Computed values

1. Ta4GeC2N [P-6m2, no. 187]: DFT (r2SCAN) theoretical E_gap 0.00 eV
2. K3Rh3NpS8 [R-3m]: hybrid DFT (HSE06) theoretical E_gap 2.03 eV
3. VMnTlF6 [C2, no. 5]: hybrid DFT (HSE06) theoretical E_gap 3.50 eV
4. TaHgCsCl6 [P312, no. 149]: hybrid DFT (HSE06) theoretical E_gap 2.20 eV